First-principles data

formula  symmetry  functional  result  observed
Al3CuP2Se2  P-4m2  HSE06  calculated direct band gap 1.89 eV  -
Sn3MoTe3O2F16  C2  HSE06  calculated direct band gap 2.76 eV  -
BaO  P-6m2  HSE06  calculated direct band gap 3.56 eV  BaO (NaCl type, Fm-3m): smallest direct gap 3.98 eV (single crystal, 2 K, direct gap at X point)
Nb2Ti3La2Ba4O18  R-3m  HSE06  calculated direct band gap 3.88 eV; calculated Eg^SOC 3.87 eV; D_calc 6.27 g/cm3; energy relative to the most stable decomposition products 30 meV per atom  -
Cs3Cu3Mg2CdTe6  F222  HSEsol  calculated direct band gap 2.53 eV; calculated Eg^SOC 2.30 eV; D_calc 5.45 g/cm3; energy relative to the most stable decomposition products -2 meV per atom  -
CaRa2H2O2  I4/mmm  HSE06  calculated direct band gap 4.63 eV; calculated Eg^SOC 4.07 eV; D_calc 6.06 g/cm3; energy relative to the most stable decomposition products 24 meV per atom  -
GaAlAs2  P63mc  HSE06  calculated direct band gap 1.61 eV; D_calc 4.46 g/cm3; energy relative to the most stable decomposition products 7 meV per atom  -
Ca8PoS7  R-3m  HSE06  calculated direct band gap 2.16 eV; calculated Eg^SOC 0.32 eV  -